DFT (PBEsol) gives Al5Ga3P4As4 [P1] (-4.5% uniaxial strain along [100]) a mean density of states in a window of roughly ±0.4 eV centred on EF of 0.240 states/eV per atom, a strain energy of 3.249 meV per atom and a uniaxial normal stress (compression negative) of -0.416 GPa. PBEsol+D3(BJ) gives AgSbTe [Pnma] a mean density of states in a window of roughly ±0.4 eV centred on EF of 0.153 states/eV per atom. DFT (PBEsol) predicts that W5Se8 [C2/m] has a mean density of states in a window of roughly ±0.4 eV centred on EF of 0.525 states/eV per atom. HSEsol gives Mg2Ni10As3P [C2] (-1.5% biaxial strain in the (010) plane) a mean density of states in a window of roughly ±0.4 eV centred on EF of 0.371 states/eV per atom, a strain energy of 3.638 meV per atom and an average in-plane stress (tensile positive) of -3.023 GPa.